Simulation summary

Calculations on a (110) slab of In2Ti2O7 in C2/m (15.6 Å slab) with MS-B86bl yield an IP of 7.01 eV.
Calculations on a neutral Au vacancy defect (v(Au)) in LaAuOS in Cmme (32-atom supercell, elemental reference states) with r²SCAN+D4 yield a defect formation enthalpy ΔHf of 0.79 eV.
With LDA, we obtain for a neutral Ag vacancy (site 2 of 6) in Ag11CuSn3Sb in Pmm2 (32-atom cell, from the pure elements) (remark: doubtful: it includes the strain energy of another functional's geometry) a defect formation enthalpy ΔHf of 0.50 eV.
Calculations on Al2PbBr6 in R3 with rev-vdW-DF2 yield a formation energy from the elements of -1.17 eV atom⁻¹.
With HSE12s, we obtain for an Ag-on-Ti substitution (Ag(Ti)) in TiMo4 in R-3m (1/7 substitution) a DOS within ~0.4 eV of EF of 0.523 states/eV per atom.
Calculations on aluminum at a substitutional site in rhombohedral Bi in #166 (1 in every 32 substituted) with r²SCAN (remark: doubtful) yield a substitutional energy of 0.94 eV.
With MACE-MPA-0 (machine-learned potential), we obtain for a (010) slab of Sr2YSbO6 in P21/c (11.7 Å slab) a γ_surf of 1.18 J/m^2.
Calculations on an isolated sheet of InGaSSe2 in R3m (1L) with r²SCAN+D3(BJ) yield a formation energy from the elements of -0.69 eV atom⁻¹.